When an SnS-type monolayer of SiGeSe2 (Si and Se above, Ge and Se below) (second-lowest form kept from a search in a 2×2 cell, on the polar form's lattice, space group P1) is calculated with r2SCAN+rVV10 (remark: not checked against measurements; only roughly relaxed, and may have returned to the polar or another known form), the magnitude of the electrostatic potential step across it is 0.15 V and the thickness between its outer atomic planes is 3.36 Å. When the substitutional Al-Ti pair (both on Mo sites) in Mo (molybdenum) in Im-3m (108-site cell, d = 5.23 Å (sites 5.23 Å apart), no host neighbours in common) is calculated with RPBE on rescaled r2SCAN geometries (remark: the same calculation in r2SCAN missed its lab check on indium's pairs in Cu and Ag), the binding energy (positive if they attract) is -0.011 eV. When the elementary step CF3CHCHC(CF3)O* → CF3CCHC(CF3)O* + H* on the Al/Cu-terminated θ-CuAl2(101) surface is calculated with harmonic transition-state theory on r2SCAN+rVV10//rev-vdW-DF2 (remark: the same calculation in rev-vdW-DF2 missed its lab check on barriers), the log10 of the backward rate constant in s⁻¹ (300 °C, per site at unit coverages) is 2.7 and the log10 of the reaction probability per collision from the gas (300 °C) is 0.0. When a C atom (in C2H5; bonded to 3 H and C; one of 2 alike) of reacted GaEt3 (split into C2H5Ga (on Ir) and 2 × C2H5 (on Ir)) on bare (111)-oriented iridium surface (coverage = 0.98/nm2) is calculated with PBEsol ΔSCF on r2SCAN+rVV10 geometries (remark: its lab check passed, but had no case like this; other products may be lower), the core-level C 1s binding energy (from the Fermi level, calibrated to one measured line) is 283.67 eV. When a Si atom (in C3H9Si; bonded to 3 C, and to O of the surface) of reacted SiHMe3 (split into C3H10OSi (with OH from the slab, with no bond to the surface) and H (on Si)) on Si0.5Ge0.5(100) passivated with OH on the Si end and H on the Ge end of every dimer, switching sides from one dimer to the next in the row (coverage = 0.82/nm2) is calculated with r2SCAN on r2SCAN+rVV10 geometries (remark: one random arrangement of the alloy; other products may be lower), the Bader charge of Si (ground state) is 2.90 e, the Bader charge of Si (with the core hole, counting its charge) is 2.22 e and the adsorbate's gain of Bader electrons with the core hole (which overstates the charge transfer) is 0.23. We ran HSE06 on r2SCAN geometries on a Zn atom (bonded to 4 O at 1.94 to 2.24 Å) in amorphous oxide with a metal composition of In:Ga:Zn = 3:2:1 (defect-free quenched configuration #4) (remark: such values missed their lab check; a learned potential made the glass) and found that its quadrupole coupling C_Q of ⁶⁷Zn is 18.2 MHz. When one impact of a neutral 25 eV Ar atom on clean TiN(100) (at normal incidence onto a 0 K slab, trajectory passing 0.63 Å from N at the top and 1.49 Å from Ti 0.2 Å lower, depths measured from the host's highest atom, positive downward, negative above) is calculated with r2SCAN molecular dynamics (remark: one trajectory, not a mean), the gain in potential energy (at 205.8 fs) is 7.43 eV and the gain in potential energy (at 415.4 fs) is 5.69 eV. We ran LAK ΔSCF on r2SCAN geometries on the metal atom (of those within 4 Å) whose 1s level changes most at interstitial H (charge +1) in amorphous Ga2O3 (a-Ga2O3) (remark: not checked against measurements; a learned potential made the glass; some sites include a lasting rearrangement of the glass) and found that its scatter (1σ) of the core-level Ga 2p binding-energy shift (over 31 sites where that is Ga) is 0.30 eV. When a Si dangling bond (two C, one N back bonds) with the Si exchanged for Sb, near the nitrided SiO2–4H-SiC(11-20) interface (4H-SiC side, 0.7 Å from interface no. 2) is calculated with HSE06 (remark: one site in one model), the net spin moment (charge state 0) is 0.00 μB, the length of the Sb atom's shortest bond, to N (charge state 0) is 2.086 Å and the intrinsic atomic orbital (IAO) charge of the Sb atom (charge state 0) is 0.97 e. We ran r2SCAN on r2SCAN+rVV10 geometries on intact adsorbed CF2 on bare, unpassivated (001) surface of the C54 polymorph of TiSi2 (coverage = 0.64/nm2) (remark: the thin slab distorts; the surface is metastable, as it has a lower form; at best metastable, as a reacted form is lower) and found that its work function with the adsorbate is 3.89 eV. We ran PBEsol on rescaled r2SCAN geometries on N migration by the interstitial mechanism in MoP in P-6m2 (remark: not checked against measurements) and found that its migration barrier for diffusion within the (001) plane (without zero-point energy) is 2.06 eV and its migration barrier for diffusion within the (001) plane (with zero-point energy from r2SCAN) is 2.02 eV. When the complex formed by a boron dopant on a carbon site and a magnesium dopant on a silicon site in 4H-carborundum (on the hexagonal site of Si and the quasi-cubic site of C, magnetic moment 2 μB at charge +1 and 1 μB at charge 0, metastable configuration at charge +1) is calculated with HISS (remark: one charge is never the lowest (negative U); such barriers missed their lab check, and real ones can be far lower), the Marcus capture barrier (hole capture at charge 0) is 0.00 eV.